Simulation summary

| crystal | system | method | remark | result |
|---|---|---|---|---|
| a-InGaZnO (In:Ga:Zn = 3:1:1) | O atom (bonded to 2 In and 1 Ga; 3.19 Å from the defect) at an O vacancy holding two H (charge +2; as one H on metal and a hydroxyl; the missing O was bonded to 3 In and 1 Zn; nearest metals In at 2.1 Å, In at 2.2 Å, Zn at 2.7 Å, In at 2.7 Å and Zn at 2.9 Å) | LAK on r2SCAN geometries | such values missed their lab check; a learned potential made the glass | ¹⁷O quadrupolar coupling constant C_Q 5.06 MHz |
| amorphous In-Zn-O with In:Zn = 1:2 | O atom (bonded to 1 In and 3 Zn at 1.96 to 2.09 Å), sample 7, generated by quenching, no defect introduced | r²SCAN | such values missed their lab check; a learned potential made the glass | ¹⁷O quadrupolar coupling constant C_Q -1.62 MHz; ηQ 0.80 |